Calculated properties

At the r2SCAN level, K4Sr(CN2)3 (Im-3m) shows an E_form of -0.70 eV per atom.